First-principles data

formula; case; functional; B-H distance (bond that the reaction forms) [Å]; B-H Mayer bond order (bond that the reaction forms)
reactant complex of the gas-phase ligand exchange WH2Cp2 + BCl3 → WHCp2Cl + BHCl2; spin singlet; ωB97X-D3(BJ); 1.32; 0.45